r2SCAN+rVV10 on rescaled PBEsol geometries predicts that the surface step with line direction [11̄2] on the (110) plane of Cu (Fm3̄m, No. 225) (1 ML high, unreconstructed) (remark: not checked against measurements; not resolved from the numerical error) has a step-step repulsion strength A (energy per length A/w² at step spacing w) of -22 meV Å.
r2SCAN+rVV10 on rescaled PBEsol geometries predicts that the step along the [01̄1] direction, of the type produced by an offcut toward (100), on the (211)-oriented surface of W (Im3̄m, No. 229) (1 ML high, unreconstructed) (remark: not checked against measurements; run without spin, though a magnetic state lies lower; fitted to a few narrow terraces) has a step-step repulsion strength A (energy per length A/w² at step spacing w) of -493 meV Å.